Computed values

At the HSE06//r2SCAN+rVV10 level, a restructured bare (001) surface of monoclinic HfO2 following exchange of 2.8 oxygen atoms per nm² for 2 Cl apiece (surface area of 1.05 nm² per cell) (remark: a rebuilt layer, which a real surface needn't reach) shows a valence-band maximum (VBM) of the upper half-slab on the absolute vacuum scale of -8.70 eV and a conduction band edge of the slab's upper half on the absolute (vacuum) scale of -3.07 eV.